Relaxed structures from a DFT study of WF6 adsorbed on Si-terminated tetragonal WSi2(112) precovered with 4.8 I per nm²

They can include metastable forms and reference structures, such as a clean host or a free molecule. Learned potentials proposed many of the starting structures, and made any amorphous part.

A slab (F6I6Si60W25), relaxed in rev-vdW-DF2 with the first 48 atoms held:
97
Lattice="12.8777 0 0 -3.2607 9.6582 0 0 0 30" pbc="T T F"
Si 3.079 3.092 6
Si 9.518 3.092 6
Si -0.154 6.311 6
Si 6.285 6.311 6
Si 3.051 9.531 6
Si 9.49 9.531 6
Si 5.51 2.3 6.67
Si 11.949 2.3 6.67
Si 2.276 5.519 6.67
Si 8.715 5.519 6.67
Si -0.957 8.739 6.67
Si 5.482 8.739 6.67
W 1.479 1.485 7.321
W 7.918 1.485 7.321
W 4.685 4.705 7.321
W 11.124 4.705 7.321
W 1.451 7.924 7.321
W 7.89 7.924 7.321
Si 3.887 0.671 7.973
Si 10.326 0.671 7.973
Si 0.654 3.89 7.973
Si 7.093 3.89 7.973
Si 3.86 7.109 7.973
Si 10.299 7.109 7.973
Si 3.085 3.098 8.643
Si 9.524 3.098 8.643
Si -0.148 6.317 8.643
Si 6.29 6.317 8.643
Si 3.057 9.537 8.643
Si 9.496 9.537 8.643
W 5.493 2.283 9.294
W 11.932 2.283 9.294
W 2.26 5.503 9.294
W 8.699 5.503 9.294
W -0.973 8.722 9.294
W 5.465 8.722 9.294
Si 1.462 1.468 9.946
Si 7.901 1.468 9.946
Si 4.668 4.688 9.946
Si 11.107 4.688 9.946
Si 1.435 7.907 9.946
Si 7.874 7.907 9.946
Si 3.893 0.676 10.616
Si 10.332 0.676 10.616
Si 0.66 3.896 10.616
Si 7.099 3.896 10.616
Si 3.866 7.115 10.616
Si 10.304 7.115 10.616
W 3.083 3.097 11.255
W 9.521 3.097 11.258
W -0.15 6.317 11.256
W 6.288 6.316 11.255
W 3.055 9.536 11.257
W 9.494 9.536 11.256
Si 5.51 2.301 11.88
Si 11.947 2.302 11.88
Si 2.276 5.522 11.879
Si 8.715 5.52 11.88
Si -0.957 8.741 11.879
Si 5.482 8.741 11.88
Si 1.454 1.462 12.794
Si 7.894 1.464 12.797
Si 4.66 4.682 12.793
Si 11.099 4.682 12.798
Si 1.428 7.902 12.795
Si 7.865 7.901 12.794
W 3.908 0.694 13.145
W 10.348 0.692 13.147
W 0.675 3.913 13.143
W 7.113 3.913 13.146
W 3.881 7.132 13.144
W 10.32 7.133 13.143
Si 3.044 3.06 13.873
Si 9.484 3.059 13.88
Si -0.188 6.279 13.874
Si 6.249 6.279 13.873
Si 3.018 9.499 13.876
Si 9.458 9.496 13.874
Si 12.01 2.338 14.491
Si 5.546 2.358 14.494
Si 2.326 5.568 14.493
Si 8.756 5.579 14.491
Si -0.907 8.787 14.493
Si 5.535 8.781 14.495
I 12.069 2.345 16.972
I 5.505 2.369 16.976
I 2.326 5.58 16.977
I 8.763 5.637 16.971
I 5.54 8.744 16.977
I -0.898 8.787 16.977
F 8.799 2.372 18.415
F 8.86 0.515 20.263
F 6.941 2.312 20.262
W 8.799 2.373 20.27
F 10.657 2.434 20.26
F 8.738 4.231 20.26
F 8.8 2.375 22.126

A slab (F6I6Si60W25), relaxed in rev-vdW-DF2 with the first 48 atoms held:
97
Lattice="12.8777 0 0 -3.2607 9.6582 0 0 0 30" pbc="T T F"
Si 3.079 3.092 6
Si 9.518 3.092 6
Si -0.154 6.311 6
Si 6.285 6.311 6
Si 3.051 9.531 6
Si 9.49 9.531 6
Si 5.51 2.3 6.67
Si 11.949 2.3 6.67
Si 2.276 5.519 6.67
Si 8.715 5.519 6.67
Si -0.957 8.739 6.67
Si 5.482 8.739 6.67
W 1.479 1.485 7.321
W 7.918 1.485 7.321
W 4.685 4.705 7.321
W 11.124 4.705 7.321
W 1.451 7.924 7.321
W 7.89 7.924 7.321
Si 3.887 0.671 7.973
Si 10.326 0.671 7.973
Si 0.654 3.89 7.973
Si 7.093 3.89 7.973
Si 3.86 7.109 7.973
Si 10.299 7.109 7.973
Si 3.085 3.098 8.643
Si 9.524 3.098 8.643
Si -0.148 6.317 8.643
Si 6.29 6.317 8.643
Si 3.057 9.537 8.643
Si 9.496 9.537 8.643
W 5.493 2.283 9.294
W 11.932 2.283 9.294
W 2.26 5.503 9.294
W 8.699 5.503 9.294
W -0.973 8.722 9.294
W 5.465 8.722 9.294
Si 1.462 1.468 9.946
Si 7.901 1.468 9.946
Si 4.668 4.688 9.946
Si 11.107 4.688 9.946
Si 1.435 7.907 9.946
Si 7.874 7.907 9.946
Si 3.893 0.676 10.616
Si 10.332 0.676 10.616
Si 0.66 3.896 10.616
Si 7.099 3.896 10.616
Si 3.866 7.115 10.616
Si 10.304 7.115 10.616
W 3.083 3.097 11.256
W 9.521 3.097 11.256
W -0.151 6.317 11.256
W 6.288 6.317 11.257
W 3.055 9.536 11.257
W 9.494 9.536 11.256
Si 5.509 2.302 11.88
Si 11.948 2.302 11.88
Si 2.276 5.521 11.88
Si 8.715 5.521 11.88
Si -0.958 8.741 11.88
Si 5.482 8.741 11.88
Si 1.454 1.462 12.796
Si 7.893 1.463 12.795
Si 4.66 4.682 12.796
Si 11.099 4.682 12.795
Si 1.427 7.902 12.794
Si 7.866 7.902 12.795
W 3.908 0.693 13.144
W 10.347 0.693 13.145
W 0.675 3.913 13.144
W 7.114 3.912 13.145
W 3.881 7.132 13.145
W 10.32 7.132 13.145
Si 3.044 3.059 13.875
Si 9.484 3.059 13.875
Si -0.188 6.279 13.875
Si 6.251 6.279 13.875
Si 3.017 9.499 13.875
Si 9.457 9.498 13.875
Si 5.557 2.349 14.494
Si 11.996 2.349 14.493
Si 2.321 5.572 14.493
Si 8.764 5.569 14.493
Si -0.905 8.785 14.494
Si 5.529 8.789 14.493
I 5.538 2.372 16.976
I 12.012 2.365 16.975
I 2.322 5.582 16.974
I 8.772 5.574 16.977
I -0.907 8.809 16.974
I 5.531 8.8 16.977
F 1.582 1.427 19.651
F 3.365 3.361 19.717
F 0.811 3.918 19.92
W 1.987 2.804 20.834
F 3.167 1.685 21.728
F 0.606 2.252 21.945
F 2.385 4.183 22.01

A slab (F6I6Si60W25), relaxed in rev-vdW-DF2 with the first 48 atoms held:
97
Lattice="12.8777 0 0 -3.2607 9.6582 0 0 0 30" pbc="T T F"
Si 3.079 3.092 6
Si 9.518 3.092 6
Si -0.154 6.311 6
Si 6.285 6.311 6
Si 3.051 9.531 6
Si 9.49 9.531 6
Si 5.51 2.3 6.67
Si 11.949 2.3 6.67
Si 2.276 5.519 6.67
Si 8.715 5.519 6.67
Si -0.957 8.739 6.67
Si 5.482 8.739 6.67
W 1.479 1.485 7.321
W 7.918 1.485 7.321
W 4.685 4.705 7.321
W 11.124 4.705 7.321
W 1.451 7.924 7.321
W 7.89 7.924 7.321
Si 3.887 0.671 7.973
Si 10.326 0.671 7.973
Si 0.654 3.89 7.973
Si 7.093 3.89 7.973
Si 3.86 7.109 7.973
Si 10.299 7.109 7.973
Si 3.085 3.098 8.643
Si 9.524 3.098 8.643
Si -0.148 6.317 8.643
Si 6.29 6.317 8.643
Si 3.057 9.537 8.643
Si 9.496 9.537 8.643
W 5.493 2.283 9.294
W 11.932 2.283 9.294
W 2.26 5.503 9.294
W 8.699 5.503 9.294
W -0.973 8.722 9.294
W 5.465 8.722 9.294
Si 1.462 1.468 9.946
Si 7.901 1.468 9.946
Si 4.668 4.688 9.946
Si 11.107 4.688 9.946
Si 1.435 7.907 9.946
Si 7.874 7.907 9.946
Si 3.893 0.676 10.616
Si 10.332 0.676 10.616
Si 0.66 3.896 10.616
Si 7.099 3.896 10.616
Si 3.866 7.115 10.616
Si 10.304 7.115 10.616
W 3.082 3.098 11.255
W 9.523 3.106 11.272
W -0.17 6.323 11.277
W 6.292 6.312 11.257
W 3.056 9.529 11.259
W 9.503 9.514 11.265
Si 5.508 2.294 11.867
Si 11.949 2.305 11.882
Si 2.28 5.517 11.877
Si 8.696 5.544 11.852
Si -0.972 8.74 11.881
Si 5.49 8.734 11.878
Si 1.478 1.457 12.781
Si 7.886 1.451 12.779
Si 4.656 4.675 12.782
Si 11.124 4.674 12.771
Si 1.453 7.904 12.755
Si 7.861 7.884 12.826
W 3.924 0.698 13.13
W 10.353 0.682 13.142
W 0.684 3.912 13.146
W 7.091 3.895 13.136
W 3.882 7.127 13.144
W 10.325 7.144 13.281
Si 3.06 3.043 13.875
Si 9.531 2.954 13.895
Si -0.122 6.252 13.883
Si 6.246 6.264 13.879
Si 3.039 9.49 13.884
Si 9.479 9.507 13.855
Si 8.883 5.224 14.289
Si -0.643 2.179 14.506
Si 5.581 2.308 14.479
Si 2.426 5.491 14.497
Si -0.601 8.652 14.484
Si 5.565 8.741 14.488
I 9.729 6.576 16.212
I -0.61 2.128 16.991
I 5.607 2.361 16.962
I 2.41 5.482 16.983
I 5.616 8.744 16.979
I -0.472 8.869 16.971
F 8.963 3.354 17.696
F 7.902 5.252 19.14
F 10.496 4.853 19.213
W 8.995 3.787 19.511
F 10.095 2.326 19.839
F 7.493 2.73 19.803
F 9.028 4.253 21.307

A slab (F6I6Si60W25), relaxed in rev-vdW-DF2 with the first 48 atoms held:
97
Lattice="12.8777 0 0 -3.2607 9.6582 0 0 0 30" pbc="T T F"
Si 3.079 3.092 6
Si 9.518 3.092 6
Si -0.154 6.311 6
Si 6.285 6.311 6
Si 3.051 9.531 6
Si 9.49 9.531 6
Si 5.51 2.3 6.67
Si 11.949 2.3 6.67
Si 2.276 5.519 6.67
Si 8.715 5.519 6.67
Si -0.957 8.739 6.67
Si 5.482 8.739 6.67
W 1.479 1.485 7.321
W 7.918 1.485 7.321
W 4.685 4.705 7.321
W 11.124 4.705 7.321
W 1.451 7.924 7.321
W 7.89 7.924 7.321
Si 3.887 0.671 7.973
Si 10.326 0.671 7.973
Si 0.654 3.89 7.973
Si 7.093 3.89 7.973
Si 3.86 7.109 7.973
Si 10.299 7.109 7.973
Si 3.085 3.098 8.643
Si 9.524 3.098 8.643
Si -0.148 6.317 8.643
Si 6.29 6.317 8.643
Si 3.057 9.537 8.643
Si 9.496 9.537 8.643
W 5.493 2.283 9.294
W 11.932 2.283 9.294
W 2.26 5.503 9.294
W 8.699 5.503 9.294
W -0.973 8.722 9.294
W 5.465 8.722 9.294
Si 1.462 1.468 9.946
Si 7.901 1.468 9.946
Si 4.668 4.688 9.946
Si 11.107 4.688 9.946
Si 1.435 7.907 9.946
Si 7.874 7.907 9.946
Si 3.893 0.676 10.616
Si 10.332 0.676 10.616
Si 0.66 3.896 10.616
Si 7.099 3.896 10.616
Si 3.866 7.115 10.616
Si 10.304 7.115 10.616
W 3.083 3.097 11.258
W 9.521 3.097 11.255
W -0.151 6.316 11.255
W 6.288 6.317 11.256
W 3.055 9.536 11.256
W 9.494 9.536 11.257
Si 5.508 2.302 11.88
Si 11.948 2.302 11.88
Si 2.276 5.521 11.88
Si 8.715 5.522 11.879
Si -0.957 8.741 11.881
Si 5.482 8.741 11.879
Si 1.455 1.464 12.797
Si 7.893 1.462 12.794
Si 4.66 4.682 12.798
Si 11.099 4.682 12.793
Si 1.426 7.901 12.794
Si 7.866 7.902 12.795
W 3.909 0.692 13.147
W 10.347 0.694 13.145
W 0.674 3.913 13.146
W 7.114 3.913 13.143
W 3.881 7.133 13.143
W 10.32 7.132 13.144
Si 3.045 3.059 13.88
Si 9.483 3.06 13.873
Si -0.189 6.279 13.873
Si 6.251 6.279 13.874
Si 3.019 9.496 13.874
Si 9.457 9.499 13.876
Si 5.571 2.338 14.491
Si 11.985 2.359 14.494
Si 2.317 5.579 14.491
Si 8.764 5.568 14.493
Si -0.904 8.781 14.495
Si 5.532 8.787 14.493
I 5.63 2.342 16.972
I 11.944 2.373 16.976
I 2.327 5.638 16.971
I 8.764 5.58 16.977
I -0.903 8.745 16.977
I 5.542 8.787 16.977
F 2.361 2.376 18.416
F 2.33 0.523 20.269
F 4.222 2.348 20.26
F 0.504 2.415 20.266
W 2.363 2.381 20.271
F 2.396 4.24 20.257
F 2.366 2.387 22.127

A slab (F6I6Si60W25), relaxed in rev-vdW-DF2 with the first 48 atoms held:
97
Lattice="12.8777 0 0 -3.2607 9.6582 0 0 0 30" pbc="T T F"
Si 3.079 3.092 6
Si 9.518 3.092 6
Si -0.154 6.311 6
Si 6.285 6.311 6
Si 3.051 9.531 6
Si 9.49 9.531 6
Si 5.51 2.3 6.67
Si 11.949 2.3 6.67
Si 2.276 5.519 6.67
Si 8.715 5.519 6.67
Si -0.957 8.739 6.67
Si 5.482 8.739 6.67
W 1.479 1.485 7.321
W 7.918 1.485 7.321
W 4.685 4.705 7.321
W 11.124 4.705 7.321
W 1.451 7.924 7.321
W 7.89 7.924 7.321
Si 3.887 0.671 7.973
Si 10.326 0.671 7.973
Si 0.654 3.89 7.973
Si 7.093 3.89 7.973
Si 3.86 7.109 7.973
Si 10.299 7.109 7.973
Si 3.085 3.098 8.643
Si 9.524 3.098 8.643
Si -0.148 6.317 8.643
Si 6.29 6.317 8.643
Si 3.057 9.537 8.643
Si 9.496 9.537 8.643
W 5.493 2.283 9.294
W 11.932 2.283 9.294
W 2.26 5.503 9.294
W 8.699 5.503 9.294
W -0.973 8.722 9.294
W 5.465 8.722 9.294
Si 1.462 1.468 9.946
Si 7.901 1.468 9.946
Si 4.668 4.688 9.946
Si 11.107 4.688 9.946
Si 1.435 7.907 9.946
Si 7.874 7.907 9.946
Si 3.893 0.676 10.616
Si 10.332 0.676 10.616
Si 0.66 3.896 10.616
Si 7.099 3.896 10.616
Si 3.866 7.115 10.616
Si 10.304 7.115 10.616
W 3.083 3.097 11.257
W 9.521 3.097 11.256
W -0.151 6.317 11.256
W 6.288 6.317 11.256
W 3.055 9.536 11.257
W 9.494 9.536 11.256
Si 5.509 2.302 11.88
Si 11.948 2.301 11.88
Si 2.276 5.522 11.88
Si 8.715 5.522 11.88
Si -0.957 8.741 11.88
Si 5.482 8.741 11.88
Si 1.454 1.463 12.796
Si 7.893 1.462 12.794
Si 4.66 4.682 12.795
Si 11.099 4.682 12.794
Si 1.427 7.902 12.795
Si 7.866 7.901 12.796
W 3.908 0.693 13.146
W 10.347 0.693 13.145
W 0.675 3.913 13.145
W 7.114 3.912 13.145
W 3.881 7.132 13.145
W 10.319 7.132 13.144
Si 3.045 3.059 13.875
Si 9.484 3.059 13.874
Si -0.188 6.279 13.875
Si 6.251 6.278 13.875
Si 3.018 9.498 13.876
Si 9.456 9.498 13.875
Si 5.56 2.346 14.493
Si 11.991 2.356 14.493
Si 2.324 5.569 14.493
Si 8.767 5.564 14.492
Si -0.91 8.789 14.495
Si 5.534 8.786 14.494
I 5.568 2.349 16.978
I 11.999 2.355 16.973
I 2.327 5.578 16.977
I 8.782 5.566 16.972
I -0.921 8.789 16.978
I 5.565 8.775 16.976
F 9.321 9.549 19.528
F 7.572 7.6 19.78
F 10.139 7.102 19.98
W 8.96 8.266 20.825
F 7.775 9.435 21.647
F -2.528 8.927 21.862
F 8.606 6.981 22.114
